Computed values

HSE run on HfZr2TiO8 [#6], shear strain of +1.2% between the [010] and [100] directions finished: calculated smallest direct gap = 3.964 eV
LDA run on W3MoSe8 [Pmm2], +1.2% uniaxial strain along [010] finished: calculated smallest direct gap = 1.037 eV
GGA-PBEsol run on InGaPAs [#115], (110) in-plane biaxial strain of -3.6%, no out-of-plane cell relaxation finished: calculated smallest direct gap = 0.749 eV
GGA-PBEsol run on Sr2BiTaO6 [#25], external pressure of 6 GPa finished: calculated smallest direct gap = 2.221 eV